Simulation summary

Ag2BeSiTe4 (space group I-4), (110) face, Te termination above AgSi and, on the other side, Te termination above AgBe
functional: r2SCAN+rVV10
mean E_surf: 0.52 J/m2
average of the principal surface stresses (mean of both faces, tension positive): 0.9 N/m

BiScS3 (space group P21/m), (10-1) face, S termination above ScS, from the bulk band edges
functional: DFT-HSE06
EA: 4.42 eV